Within HSE06, an intermetallic PtAg₂(100) slab (P2/m) (slab thickness = 13.8 Å) is found to have a density of electronic states g(E) within roughly 0.2 eV on either side of the Fermi level of 0.305 states/eV per atom.
The (11-20) surface of ZrTa2NbN4 (P-6m2) (6.0 Å film) was studied in PBEsol, where its surface energy σ equals 2.75 J m-2.
Within HSE06, La2YAg6Al6 (Fmmm) is found to have a density of electronic states g(E) within roughly 0.4 eV on either side of the Fermi level of 0.443 states/eV per atom and a mixing enthalpy with respect to I4/mmm YAg₂Al₂ and I4/mmm LaAg₂Al₂ of 0.733 meV per atom.
the hafnium tungsten silicide Hf₂WSi₂ (P4/mbm) was studied in r2SCAN, where its unit cell dimension a equals 6.643 angstrom, its lattice constant c equals 3.741 angstrom, its crystal density equals 12.01 g/cc, its mean nearest-neighbour (NN) spacing equals 2.538 angstrom and its shortest interatomic distance equals 2.403 angstrom.
K substituting for Ba in BaMg2AuAg (I4mm) (1 in 5) was studied in HSE06, where its substitution energy equals 1.23 eV.
A neutral Mg interstitial in Mg6GaO8 (Fm-3m) (30-atom cell, from the pure elements) was studied in MACE-MPA-0 (machine-learned potential), where its formation enthalpy equals -6.45 eV.
The (11-20) surface of SrCu3 (R-3m) (4.2 Å film) was studied in TASK, where its calculated bandgap equals 0.00 eV.
Within r2SCAN, intermetallic Co₂PdNi₂ (I4/mmm) is found to have a unit cell dimension a of 2.544 angstrom, a lattice constant c of 17.94 angstrom, a crystal density of 9.776 g/cc, a mean nearest-neighbour (NN) spacing of 2.478 angstrom and a shortest interatomic distance of 2.462 angstrom.
a NaCl-type NpN(001) slab (slab thickness = 19.2 Å) was studied in PBEsol, where its surface energy σ equals 1.66 J m-2.
Ba2In2Bi2P (C2/m) was studied in PET-OMAD-S (machine-learned potential), where its volume equals 32.1 Å3/atom.
an ordered Sc₂S₂.₅Se₀.₅(010) slab (C2/m) (slab thickness = 7.4 Å) was studied in rev-vdW-DF2, where its ionization potential equals 6.29 eV.
orthorhombic AgGaSe₂ was studied in r2SCAN+SOC, where its direction-averaged hole mass m_h (harmonic mean) equals 0.249 m0.
Within PBEsol, intermetallic Ba₅Ca (P6̄2m) is found to have a unit cell dimension a of 7.367 angstrom, a lattice constant c of 6.944 angstrom, a crystal density of 3.698 g/cc, a mean nearest-neighbour (NN) spacing of 4.224 angstrom and a mean separation ⟨d⟩ between barium and its 12 closest neighbors of 4.255 angstrom.
Within SevenNet-0+D3(BJ) (machine-learned potential), a neutral antimony antisite on the arsenic site (SbAs) (site 3 of 7) in Ga₇AlAs₇Sb (R3m) (relative to the pure elements, supercell of 48 atoms) is found to have a formation enthalpy of 0.68 eV.
MoReS3Se (Cm) was studied in rVV10, where its calculated bandgap equals 0.00 eV.
the cobalt aluminum germanide Co₁₄Al₂₃Ge (P1) was studied in HSE06, where its density of electronic states g(E) within roughly 0.4 eV on either side of the Fermi level equals 0.232 states/eV per atom.
Within r2SCAN, the rhodium gallium sulfide Rh₅GaS₈ (F222) is found to have a unit cell dimension a of 9.423 angstrom, a unit-cell parameter b of 10.10 angstrom and a lattice constant c of 10.10 angstrom.
KNaTaNbO₆ (Pmmm) was studied in PBEsol (remark: doubtful), where its direction-averaged hole mass m_h (harmonic mean) equals 1.526 m0.
Within BEEF-vdW, an intermetallic MoMn₂Ga(110) slab (Fm3̄m) (slab thickness = 4.1 Å) (remark: doubtful) is found to have a total magnetic moment per atom of 1.31 μ_B/atom.
A neutral scandium vacancy defect (VSc) in scandium oxide Sc₃O (P6₃22) (24-site supercell, μ_O at the O-rich limit) was studied in mBEEF (remark: doubtful: it includes the strain energy of another functional's geometry), where its formation enthalpy equals -0.15 eV.
Within GLLB-SC, Ga3PAsSb (Cmc21) is found to have a direction-averaged hole mass m_h (harmonic mean) of 0.131 m0.
Within LDA, a neutral fluorine vacancy defect (VF) in YBiO₂F₂ (P4̄m2) (calculated in a cell of 24 atoms) (remark: doubtful: the moment doesn't fit the electron count, so bands are partly filled on this k-mesh) is found to have a total magnetization of the cell of 0.550 μ_B and a maximum local spin moment of 0.057 μ_B.
Within r2SCAN, a neutral As-on-P antisite (site 3 of 5) in In6P5As (Pm) (24-atom cell) is found to have a calculated largest E_g near the Fermi energy of 0.797 eV and a calculated HOMO-LUMO energy gap ΔE_HL of 0.797 eV.
a CaMgSi₂P₄(100) slab (I4̄) (slab thickness = 6.3 Å) was studied in PBEsol, where its electron affinity (EA) equals 5.30 eV.